* bare (100)-oriented VN surface, recoil ejection of V from the surface, kick along the outward normal to the V atom, which has 5 V-N bonds to the surface and lies 0.33 Å below the highest atom, 0.67 nm² cell at 0 K, one trajectory after a recoil of 8.125 eV: r²SCAN molecular dynamics restoring force on the vanadium atom at t = 110.62 fs 0.58 eV/Å, restoring force on the vanadium atom at t = 141.49 fs 0.42 eV/Å